Simulation summary

YCuAl2 (C2/m), Y-site La (20-fold site), 1 out of 9 by r2SCAN+SOC (remark: doubtful: it includes the strain energy of another functional's geometry) → energy of substitution -0.01 eV
Ca3Cu2O5 (Immm), O-site F (site 3 of 3), x_F = 20% by PBEsol+DMFT → long-time d-shell moment in the paramagnet (maximum over sites) 0.000 Bohr magnetons, largest instantaneous d-shell moment m_inst 0.262 Bohr magnetons
CsMgTlTe2(010) (C2/m), t_film = 9.4 Å by DFT-PBEsol → mean NN distance 3.001 Å, distance between the top and bottom atomic planes of the slab 7.741 Å, shortest interatomic distance 2.687 Å
CaMg2CdTe4 (I4/mmm) by PET-MAD-S 1.6 (machine-learned potential) → compression modulus 45 GPa
Cs2SrZn2Se4(010) (C2/m), t_film = 8.4 Å by DFT-HSE06 → surface formation energy 0.41 J/m²
Rb2AgTaS4 (Fddd), (010) surface, 16.9 Å film by HSEsol → E_vac − E_CBM 2.72 eV
RuO2 (P42/mnm), Br substituting for O, 1 in 16 by BEEF-vdW (remark: doubtful: it includes the strain energy of another functional's geometry) → energy of substitution 3.70 eV
Cs4KCuBi2 (R-3m) by DFT-HSE06 → heat of formation -0.34 eV/atom
Be2Zn4SSe5 (P3m1), neutral S-on-Se antisite (site 5 of 5), supercell size: 48 atoms, reference: pure elements by TM (remark: doubtful: it includes the strain energy of another functional's geometry) → ΔEf -0.17 eV
mercury telluride (HgTe) (P3221), Hg-site Al, 1 out of 12 by TASK → calculated gap between the highest occupied and lowest unoccupied levels 0.000 eV
Pt3Cu2In (C2/m), Pt-site Ni (next to 6 Cu, 2 In and 4 Pt), 1 out of 18 by DFT-PBEsol → D(E) averaged from about 0.4 eV below to about 0.4 eV above EF 0.448 states/eV per atom
HfSn2S4Se2 (C2/m), free-standing 2D crystal, 3-layer slab by rVV10 → E_vac − E_CBM 5.80 eV